Au$_5$Ag (P4/mmm, #123), neutral C$_{\mathrm{i}}$ defect, 24-site supercell; MS-B86bl; average DOS within approximately ±0.4 eV of the Fermi level: 0.319 states/eV per atom
Mg$_2$Pd$_5$Au$_5$ (C2/m, #12), neutral V$_{\mathrm{Mg}}$ defect, 36-atom simulation cell, with respect to the elemental phases; HSE (remark: doubtful: it includes the strain energy of another functional's geometry); defect formation energy: 2.99 eV
Ru$_6$Pt (R$\bar{3}$m, #166); r²SCAN+SOC; average DOS within approximately ±0.2 eV of the Fermi level: 1.073 states/eV per atom
Ti3MoCo2Si3 (Amm2), (010) surface, 21.5 Å film; optPBE-vdW; work function: 4.23 eV
MgY$_3$N (Pm$\bar{3}$m, #221), neutral V$_{\mathrm{Y}}$ defect, 40-site supercell; r²SCAN; average outward displacement of the defect's nearest neighbors: 0.149 angstrom; largest displacement of a host atom: 0.149 angstrom
In4GaP5 (I-4m2); GGA-PBEsol; C$_{13}$: 54.40 GPa; C$_{33}$: 101.4 GPa; C$_{44}$: 45.86 GPa; Poisson's ratio (Voigt–Reuss–Hill average): 0.285; empirical Vickers hardness estimate: 5.281 GPa; polycrystalline P-wave velocity: 4.986 km/s
Sc8C4N (R-3m), Si substituting for C (site 2 of 2), 6.25% Si; v2-sregTM (remark: doubtful: the average over energy may be far from the value at the Fermi level itself, and can even change the other way); average DOS within approximately ±0.4 eV of the Fermi level: 0.577 states/eV per atom
Y$_5$Ga$_2$Sn (Fmmm, #69), neutral V$_{\mathrm{Y}}$ defect (14-fold site), 32-site supercell; HISS; average DOS within approximately ±0.4 eV of the Fermi level: 0.540 states/eV per atom
La$_8$Ge$_5$Sb (I$\bar{4}$, #82), neutral V$_{\mathrm{La}}$ defect (3-fold site), 28-atom simulation cell, with respect to the elemental phases; HSE (remark: doubtful: it includes the strain energy of another functional's geometry); defect formation energy: 3.03 eV
ScHf5C6 (C2/m), (010) surface, 9.8 Å film; HSE12s; work function: 3.77 eV
MoReSn$_2$S$_8$ (P$\bar{6}$m2, #187), W$_{\mathrm{Mo}}$ defect, substituted fraction x = 1/4; r²SCAN+D3(BJ) (remark: doubtful: the cells may differ in a second way, such as a distortion that only some of them made, so their differences needn't come from the stated change); unit-cell edge length a: 3.389 angstrom; lattice constant c: 24.29 angstrom
SrPO$_3$F (P2$_1$/c, #14); GGA-PBEsol; electron effective mass m*: 0.48 mₑ